First-principles data

formula, symmetry, theory, mean bond length at the K site for 10-fold coordination [Å]
KTlHgSnTe4, "I222, #23", r²SCAN, 3.678